MACE-MPA-0 (machine-learned potential) run on Cu₈Sn in No. 139, neutral Cu vacancy (V_{Cu}) (next to 10 Cu and 2 Sn), 27-atom supercell, Cu-rich conditions finished: ΔEf = 0.67 eV